Calculations on neutral antisite Si on the Zn sublattice (SiZn) in zinc silicon nitride [R3m] (28-atom supercell, elemental reference states) with MACE-MPA-0+D3(BJ) (machine-learned potential) yield a formation energy E_f of -1.20 eV. With r²SCAN+rVV10, we obtain for Sc₃RuCoAl₂Ga₂ [Pm] (remark: doubtful: it includes the strain energy of another functional's geometry) a ΔE_mix vs. P-6 Sc₃RuCoGa₄ and P-6 Sc₃RuCoAl₄ of -27.33 meV/atom.